Simulation summary

* Al9Co2Y3 (space group C2/m), point defect Co_Y^{0} (17-fold site), 28-site supercell, all Δμ = 0 relative to the elemental phases: r2SCAN meta-GGA energy of formation 3.18 eV
* Bi2S2Se, sheet: HISS calculated widest band gap in the vicinity of the Fermi level 1.912 eV, calculated HOMO-LUMO energy gap ΔEHL 1.912 eV
* AlTi3C (space group R-3m), point defect Bi_Ti, 1 out of 21: r²SCAN+SOC (remark: doubtful: it includes the strain energy of another functional's geometry) ΔE_sub 5.53 eV
* Ag2BeGeS4 (space group I-4): r²SCAN+D3(BJ) formation energy -0.59 eV atom⁻¹
* Ir2Rb3CsCl2Br10 (space group Pmm2): DFT-LDA (remark: doubtful: the smearing may have much effect on the result) maximum local spin moment 0.001 μB
* CuCoLa2O6 (space group R-3), point defect O_i^{0}, 40-site supercell, all Δμ = 0 relative to the elemental phases: HSE06 hybrid DFT (remark: doubtful: it includes the strain energy of another functional's geometry) energy of formation 2.41 eV
* BiGaTe2 (space group R-3m), (10-10) slab, 5.1-Å-thick slab: DFT (PBEsol) calculated band gap 0.19 eV
* AgRh3Ba8 (space group R-3m), point defect Ag_Rh^{0}, 24 atoms per supercell: rev-vdW-DF2 density of states within about 0.4 eV of the Fermi energy 0.647 states/eV per atom